DFT results

GeIr2Te3 (P2_1) by r2SCAN+rVV10 => bulk elastic modulus 142 GPa